crystal & system & theory & remark & result \\
\hline
bare Ge(100), with buckled dimers (p(2×2)) & N atom (in C6H18HfN3; bonded to 2 C and Hf, and to Ge of the surface) of the adsorbed product of the step Hf(NMe2)4 → Hf(NMe2)3* + NMe2*, coverage 0.78 per nm² & PBEsol ΔSCF on r2SCAN+rVV10 geometries & its lab check passed, but had no case like this; the product may have lower forms & N 1s binding energy (referenced to the vacuum level of the adsorbate-free surface, calibrated to one measured line) 403.97 eV \\
Al(111) (clean surface) & N atom (bonded to 2 H and C, and to Al of the surface) of intact adsorbed aniline, 0.91 nm⁻² coverage & RPBE ΔSCF on r2SCAN+rVV10 geometries & its lab check passed, but had no case like this & N 1s core-level binding energy (CLBE, Fermi-level reference, aligned to one measured peak) 400.77 eV \\
SiO$_2$(101) (α-cristobalite, single SiOH: 4.9 nm⁻²) & N atom (in C8H24N4Ta; bonded to 2 C and Ta; accepting an H bond from O; one of 4 alike) of the adsorbed product of the step O-H* + Ta(NMe2)5 → O-Ta(NMe2)4* + HNMe2, 0.61 nm⁻² coverage & PBEsol ΔSCF on r2SCAN+rVV10 geometries & its lab check passed, but had no case like this; the product may have lower forms & N 1s binding energy (referenced to the vacuum level of the adsorbate-free surface, calibrated to one measured line) 403.70 eV \\
bare non-crystalline InGaZnO$_4$ & N atom (bonded to 2 C and Si, and to In of the surface) of intact adsorbed SiH3(NiPr2), 0.86 nm⁻² coverage & HSE06 ΔSCF on r2SCAN+rVV10 geometries & its lab check passed, but had no case like this; one small patch, and a learned potential made the glass; partly dissociated, with a bond stretched by over 18%; at best metastable, as a reacted form is lower; a bond of the surface opens & N 1s binding energy (referenced to the vacuum level of the adsorbate-free surface, calibrated to one measured line) 404.76 eV \\
TaN(100) (cubic, clean, distorted) & surface N atom (bonded to 5 Ta, and to Si of the adsorbate; 0.6 Å below the adsorbate-free surface's top heavy atom) beside intact adsorbed SiH4, 0.65 nm⁻² coverage & PBEsol ΔSCF on r2SCAN+rVV10 geometries & its lab check passed, but had no case like this; the thin slab distorts; the surface is metastable, as it has a lower form; the slab is probably too thin, so it may be 0.4 eV off; at best metastable, as a reacted form is lower & N 1s core-level binding energy (CLBE, Fermi-level reference, aligned to one measured peak) 398.15 eV; nitrogen 1s core-electron binding energy shift (ΔCEBE) from the same level in the substrate -0.49 eV \\
HfO$_2$($\bar{1}$11) (monoclinic, hydroxylated, 2.3 terminal OH nm⁻² + 2.3 bridging OH nm⁻²) & N atom (in C4H12HfN2; bonded to 2 C and Hf) of the adsorbed product of the step O-H* + O-Hf(NMe2)3* → (O)2Hf(NMe2)2* + HNMe2 (earlier: Hf(NMe2)4 binds at O-H and loses NMe2 as HNMe2), 0.76 nm⁻² coverage & r2SCAN ΔSCF on r2SCAN+rVV10 geometries & its lab check passed, but had no case like this; the product may have lower forms & N 1s binding energy (referenced to the vacuum level of the adsorbate-free surface, calibrated to one measured line) 402.62 eV \\
β-Si3N4(0001) with 6.0 NH2 and 6.0 NH per nm² & surface N atom (bonded to 2 H and N; 0.6 Å below the adsorbate-free surface's top heavy atom) beside reacted XeF2 (split into Xe (with no bond to the surface), F (with no bond to the surface) and F (on Si)), coverage 0.67 per nm² & PBEsol ΔSCF on r2SCAN+rVV10 geometries & its lab check passed, but had no case like this; other products may be lower & N 1s binding energy (referenced to the vacuum level of the adsorbate-free surface, calibrated to one measured line) 404.36 eV; nitrogen 1s core-electron binding energy shift (ΔCEBE) from the same level in the substrate 3.81 eV \\
bare TiN(100) surface & surface N atom (bonded to 5 Ti, and to Mo of the adsorbate; level with the adsorbate-free surface's top heavy atom) beside the adsorbed product of the step MoF6 → MoF5* + F*, 0.86 nm⁻² coverage & RPBE ΔSCF on r2SCAN+rVV10 geometries & its lab check passed, but had no case like this; the program warned about the relaxation's electronic state; may be in another magnetic state; the product may have lower forms & N 1s core-level binding energy (CLBE, Fermi-level reference, aligned to one measured peak) 396.99 eV; nitrogen 1s core-electron binding energy shift (ΔCEBE) from the same level in the substrate -0.23 eV \\
W(110) (clean surface) & N atom (in C6H18N3Ti; bonded to 2 C and Ti, and to W of the surface; one of 2 alike) of the adsorbed product of the step Ti(NMe2)4 → Ti(NMe2)3* + NMe2*, 0.88 nm⁻² coverage & RPBE ΔSCF on r2SCAN+rVV10 geometries & its lab check passed, but had no case like this; the product may have lower forms & N 1s core-level binding energy (CLBE, Fermi-level reference, aligned to one measured peak) 398.47 eV \\
bare MgO(100) & N atom (in C2H6N; bonded to 2 C, and to Mg of the surface) of the adsorbed product of the step SiMe3(NMe2) → SiMe3* + NMe2*, coverage 0.71 per nm² & r2SCAN ΔSCF on r2SCAN+rVV10 geometries & its lab check passed, but had no case like this; the product may have lower forms & N 1s binding energy (referenced to the vacuum level of the adsorbate-free surface, calibrated to one measured line) 400.45 eV \\
gaseous nitrogen (N2) & N atom (bonded to N; one of 2 alike), isolated-molecule calculation & RPBE ΔSCF on r2SCAN+rVV10 geometries & - & nitrogen 1s ionisation energy referred to the vacuum level and calibrated against one measured line 409.68 eV; N 1s chemical shift referenced to the nitrogen atom bonded to 3 H in the free NH$_3$ molecule 4.16 eV \\
monoclinic HfO2(010) between TiN(001) electrodes with 3.7 more O per nm² & N atom (bonded to 6 Ti at 2.10 to 2.14 Å; 3.0 Å from the defect's centre; 2.1 Å into the electrode from the electrode's outer plane) at O on N's site (4.2 Å into the electrode from the electrode's outer plane) in a stack & PBEsol ΔSCF on r2SCAN geometries & atoms' shifts narrowly missed their lab check; one small model of the interface & N 1s core-electron binding energy (CEBE) from the Fermi level, with one-line calibration to experiment 397.46 eV; N 1s CLS vs. the average BE in the defect-free electrode interior 0.09 eV; initial-state component of the N 1s binding-energy shift, referenced to the average peak position inside the electrode in the defect-free structure 0.05 eV; N 1s final-state shift vs. the mean peak position in the electrode interior in the absence of the defect 0.04 eV \\
Si4O5N2 on Si(001) & mean line of the regular N atoms inside the amorphous Si4O5N2 in a stack & PBEsol ΔSCF on HSE06 geometries & one small model of the interface & N 1s BE (vs. Si VBM, calibrated to one measured peak) 398.19 eV \\
amorphous Al2O3 with 7.2 OH per nm² & N atom (in C12H31N4W; bonded to 2 C and W; accepting an H bond from O) of reacted W(NtBu)2(NMe2)2 (turned into C12H31N4W (with H from the slab, on O)), coverage 0.45 per nm² & PBEsol ΔSCF on r2SCAN+rVV10 geometries & its lab check passed, but had no case like this; one small patch, and a learned potential made the glass; the surface is metastable, as it has a lower form; other products may be lower & N 1s binding energy (referenced to the vacuum level of the adsorbate-free surface, calibrated to one measured line) 403.62 eV \\
bare (100)-oriented silicon surface with asymmetric dimers in a primitive (2×2) pattern & N atom (bonded to 2 C and Ti, and to Si of the surface; one of 2 alike) of intact adsorbed Ti(NMe2)4, 0.85 nm⁻² coverage & r2SCAN ΔSCF on r2SCAN+rVV10 geometries & its lab check passed, but had no case like this; partly dissociated, with a bond stretched by over 18% & N 1s binding energy (referenced to the vacuum level of the adsorbate-free surface, calibrated to one measured line) 404.24 eV \\
half-monolayer (2×1) phase of O in triply coordinated sites on Mo(110) & N atom (in C9H17N2Zr; bonded to 2 C and Zr, and to Mo of the surface) of reacted ZrCp(NMe2)3 (split into C9H17N2Zr (on Mo and O) and C2H6N (on Mo)), 0.89 nm⁻² coverage & PBEsol ΔSCF on r2SCAN+rVV10 geometries & its lab check passed, but had no case like this; other products may be lower & N 1s core-level binding energy (CLBE, Fermi-level reference, aligned to one measured peak) 398.39 eV \\
bare AlN(10$\bar{1}$0) surface & N atom (in C4H12NSi; bonded to 2 C and Si, and to Al of the surface) of reacted SiMe2(NMe2)2 (split into C4H12NSi (on Al and N) and C2H6N (on Al)), 1.08 nm⁻² coverage & HSE06 ΔSCF on r2SCAN+rVV10 geometries & its lab check passed, but had no case like this; other products may be lower & N 1s binding energy (referenced to the vacuum level of the adsorbate-free surface, calibrated to one measured line) 404.63 eV; nitrogen 1s core-electron binding energy shift (ΔCEBE) from the same level in the substrate 3.50 eV \\
TaN(001)/amorphous SiO$_2$/TaN(001) with an excess of 4.0 O atoms nm⁻² & mean line of the regular N atoms inside the electrode in a stack & PBEsol ΔSCF on r2SCAN geometries & one small model of the interface & N 1s core-electron binding energy (CEBE) from the Fermi level, with one-line calibration to experiment 398.32 eV \\
(111) surface of iridium with 25% of its fcc hollows occupied by oxygen in a 2×2 superstructure & N atom (bonded to 2 C and Sn, and to Ir of the surface; one of 2 alike) of intact adsorbed Sn(NMe2)4, 0.98 nm⁻² coverage & PBEsol ΔSCF on r2SCAN+rVV10 geometries & its lab check passed, but had no case like this; partly dissociated, with a bond stretched by over 18% & N 1s core-level binding energy (CLBE, Fermi-level reference, aligned to one measured peak) 397.84 eV \\
bare Rh(111) & N atom (in C2CoNO3; bonded to O and Co) of reacted Co(CO)3(NO) (split into C2CoNO3 (on Rh) and CO (on Rh)), coverage 1.01 per nm² & RPBE ΔSCF on r2SCAN+rVV10 geometries & its lab check passed, but had no case like this; other products may be lower & N 1s core-level binding energy (CLBE, Fermi-level reference, aligned to one measured peak) 400.02 eV \\
bare ZrN(100) & surface N atom (bonded to 6 Zr; 2.3 Å below the surface's top heavy atom; one of 13 alike) & RPBE ΔSCF on r2SCAN+rVV10 geometries & its lab check passed, but had no case like this & N 1s core-level binding energy (CLBE, Fermi-level reference, aligned to one measured peak) 397.49 eV; nitrogen 1s core-electron binding energy shift (ΔCEBE) from the same level in the substrate 0.20 eV \\
bare RuAl(110) surface & N atom (in C8H24N4Ta; bonded to 2 C and Ta; N-C 1.45 Å, N-Ta 2.04 Å) of reacted Ta(NMe2)5 (split into C8H24N4Ta (on Al and Ru), C2H5N (on Al and Ru) and H (on Ru)), 1.00 nm⁻² coverage & RPBE ΔSCF on r2SCAN+rVV10 geometries & its lab check passed, but had no case like this; other products may be lower; the hole is probably overscreened in this small cell; a charge-transfer final state, so the main line may lie higher & N 1s core-level binding energy (CLBE, Fermi-level reference, aligned to one measured peak) 398.30 eV \\
bare GaAs(110) & N atom (in C6H18HfN3; bonded to 2 C and Hf, and to Ga of the surface) of the adsorbed product of the step Hf(NMe2)4 → Hf(NMe2)3* + NMe2*, coverage 0.74 per nm² & HSE06 ΔSCF on r2SCAN+rVV10 geometries & its lab check passed, but had no case like this; the product may have lower forms & N 1s binding energy (referenced to the vacuum level of the adsorbate-free surface, calibrated to one measured line) 403.92 eV \\
gaseous 1,2,4-triazole & N atom (bonded to C and N), isolated-molecule calculation & HSE06 ΔSCF on r2SCAN+rVV10 geometries & - & nitrogen 1s ionisation energy referred to the vacuum level and calibrated against one measured line 405.88 eV; N 1s chemical shift referenced to the nitrogen atom bonded to 3 H in the free NH$_3$ molecule 0.36 eV \\
bare TiSi$_2$ (001) substrate (C54 phase) & N atom (in C8H24N4Ta; bonded to 2 C and Ta; N-C 1.44 to 1.45 Å, N-Ta 2.03 Å) of reacted Ta(NMe2)5 (split into C8H24N4Ta (on Si and Ti) and C2H6N (on Ti)), 0.64 nm⁻² coverage & r2SCAN ΔSCF on r2SCAN+rVV10 geometries & its lab check passed, but had no case like this; the thin slab distorts; the surface is metastable, as it has a lower form; other products may be lower & N 1s core-level binding energy (CLBE, Fermi-level reference, aligned to one measured peak) 398.07 eV \\
Ru(0001), with a quarter layer of O in hcp hollows (2×2) & N atom (bonded to O, and to Ru of the surface) of intact adsorbed NO, coverage 0.99 per nm² & PBEsol ΔSCF on r2SCAN+rVV10 geometries & - & N 1s core-level binding energy (CLBE, Fermi-level reference, aligned to one measured peak) 400.40 eV \\
gaseous diethylamine (HNEt2) & N atom (bonded to H and 2 C), isolated-molecule calculation & RPBE ΔSCF on r2SCAN+rVV10 geometries & - & nitrogen 1s ionisation energy referred to the vacuum level and calibrated against one measured line 404.40 eV; N 1s chemical shift referenced to the nitrogen atom bonded to 3 H in the free NH$_3$ molecule -1.12 eV \\
hydroxylated anatase TiO2(001), with 4.7 terminal OH per nm² & N atom (in C8H25HfN4; bonded to H, 2 C and Hf) of reacted Hf(NMe2)4 (turned into C8H25HfN4 (with H from the slab, on O and Ti)), coverage 0.78 per nm² & PBEsol ΔSCF on r2SCAN+rVV10 geometries & its lab check passed, but had no case like this; the real surface's full reconstruction is left out; other products may be lower & N 1s binding energy (referenced to the vacuum level of the adsorbate-free surface, calibrated to one measured line) 405.15 eV \\